Within DFT (r2SCAN), Cd substituting for Pd in TiPd2 in I4/mmm (1 in 18) is found to have an energy of substitution of 0.33 eV.
An atomically thin sheet of WSTe in Pmma, no. 51 (number of layers: 1) was studied in HSE06+D3, where its ionization potential (IP) equals 5.27 eV.
Within MACE-MPA-0+D3(BJ) (machine-learned potential), GaCuTeS in Cc, no. 9 is found to have a transverse wave speed cT in a polycrystalline solid of 2.087 km/s and a θD from the mean sound velocity of 247.2 K.
The (010) surface of Sc6GeS5 in C2/m, no. 12 (16.5 Å slab) was studied in HSE12s (remark: doubtful: it includes the strain energy of another functional's geometry), where its surface energy per unit area equals 1.03 J/m^2.
Within DFT-PBEsol, the (10-10) surface of In8Co in P-62m, no. 189 (6.7 Å slab) (remark: doubtful) is found to have a D(E) averaged from about 0.2 eV below to about 0.2 eV above EF of 0.657 states/eV per atom.
Within HISS, V5Se2S2 in C2/m, no. 12 is found to have a D(E) averaged from about 0.4 eV below to about 0.4 eV above EF of 0.389 states/eV per atom.
Pb8Te7Se in Fmm2 was studied in GFN1-xTB (tight binding), where its average volume per atom equals 29.6 Å³ per atom.
Within mBEEF, the (110) surface of RhNiCu4 in P4/mmm (3.6 Å film) is found to have a total magnetic moment per atom of 0.32 Bohr magnetons per atom.
A Ge-for-Sb substitution (Ge_Sb) (site 2 of 4) in a sheet of Sb4Se3Te3 (substituted fraction x = 1/8) was studied in DFT (r2SCAN), where its unit-cell parameter a equals 4.115 Å, its length of lattice vector b equals 7.120 Å, its thickness t measured between outermost atomic centres equals 7.197 Å, its ⟨dNN⟩ (dopant site, 6-fold coordination) equals 2.927 Å and its change in the in-plane area per atom equals -2.459 %.
A P-for-Ga substitution (P_Ga) in hexagonal GaInO3 in P63/mmc, no. 194 (substituted fraction x = 1/6) was studied in hybrid DFT (HSE06), where its calculated largest Eg near the Fermi energy equals 2.488 eV and its calculated HOMO-LUMO energy gap ΔEHL equals 0.000 eV. In experiments on undoped GaInO3 (β-Ga2O3 type, C2/m), the band gap is 3.3 eV (approximate).
Within PET-OMat-S (machine-learned potential), ScYK2Te8 in P422, no. 89 is found to have a transverse wave speed cT in a polycrystalline solid of 1.750 km/s and a θD from the mean sound velocity of 178.7 K.
Within hybrid DFT (HSE06), a neutral Cd-on-Hg antisite defect (Cd_Hg) in Zn2HgCdSe4 in P1, no. 1 (vs. pure elements, 32 atoms/cell) (remark: doubtful: it includes the strain energy of another functional's geometry) is found to have a formation enthalpy of -0.92 eV.
A Cd-for-In substitution (Cd_In) (site 3 of 3) in GaIn3P2As2 in P-4m2, no. 115 (substituted fraction x = 1/12) was studied in DFT (r2SCAN), where its unit-cell parameter a equals 4.138 Å, its c-axis lattice parameter equals 23.90 Å, its ⟨dNN⟩ (dopant site, 4-fold coordination) equals 2.594 Å and its volume change per atom equals -0.183 %.
Within optB88-vdW, IrCa6Sr2 in Fm-3m, no. 225 (remark: doubtful) is found to have a D(E) averaged from about 0.2 eV below to about 0.2 eV above EF of 0.535 states/eV per atom.
Within DFT (r2SCAN), a neutral vacancy on the In sublattice (V_In) (5-fold site) in a sheet of In3BiTe6 (supercell size: 40 atoms) (remark: doubtful: the cells may differ in a second way, such as a distortion that only some of them made, so their differences needn't come from the stated change) is found to have a work function Φ of 4.24 eV.
Within hybrid DFT (HSE06), the (10-10) surface of Na3Ba3PBi2 in P-62m, no. 189 (21.7 Å slab) is found to have an EA of 2.40 eV.
Within DFT (r2SCAN), a Hg-for-Tl substitution (Hg_Tl) (site 1 of 2) in Tl2YAcSe4 in P2/m, no. 10 (substituted fraction x = 1/8) (remark: doubtful) is found to have a net spin magnetic moment per cell of 1 μB.
Within DFT (r2SCAN), an atomically thin sheet of Sn3Ge2Se10 in C2/m, no. 12 (thickness of 2 layers) is found to have an ionization potential (IP) of 6.11 eV.
Tl3NaBr4 in Cmmm, no. 65 was studied in MACE-MPA-0 (machine-learned potential), where its K0 equals 19 GPa.
The (110) surface of Mg5Sc4 in I4/mmm (13.3 Å film) was studied in MACE-MPA-0 (machine-learned potential), where its surface energy per unit area equals 1.14 J/m^2.
The neutral B interstitial (B_i) in Al4Cu3Pt2 in P2/m, no. 10 (vs. pure elements, 36 atoms/cell) was studied in DFT-PBEsol, where its formation enthalpy equals 0.62 eV.
Within DFT (r2SCAN), AgMg3Ba4 in P4/mmm, no. 123 is found to have an average volume per atom of 39.8 Å³ per atom.
A neutral Ga vacancy (site 2 of 2) in InGa6AlN8 in P-4m2 (32-atom cell) was studied in hybrid DFT (HSE06), where its calculated HOMO-LUMO energy gap ΔEHL equals 0.941 eV, its net spin magnetic moment per cell equals 3 μB and its max. atomic spin moment ms equals 0.532 μB.
CdSb2 in P-3m1, no. 164 was studied in DFT (r2SCAN), where its average volume per atom equals 28.2 Å³ per atom.